Calculated properties

With ωB97M-V//ωB97X-D3(BJ), we obtain for the gas-phase dissociation SnH3Me⁺ → SnH3⁺ + CH3 (remark: not checked against measurements) a dissociation energy at 0 K of 1.00 eV.